Computed values

1. monoclinic FeCrCs₂Cl₆ (space group C2/m): HSE06 highest spin moment of any atom 3.608 μB
2. rhombohedral CrAgSe₂ (space group R3m), under +1% of biaxial strain in the (0001) plane: AM05 highest spin moment of any atom 3.222 μB; vs experiment: unstrained CrAgSe2 (R3m): ordered moment 2.55 μB (for Cr, powder neutron diffraction)
3. monoclinic ordered MgGa₁.₅Al₀.₅O₄ (space group Cm), neutral magnesium-on-gallium antisite (4-fold site), 28-atom cell: PBE highest spin moment of any atom 0.087 μB
4. trigonal MnSe (space group P3̄m1): PBEsol (remark: doubtful) highest spin moment of any atom 3.861 μB